Computed values

Compound, Space group, Functional, Maximum spin magnetic moment on a single atom [μB]
AgCrSiO4, Pnma, PBE+U, 2.950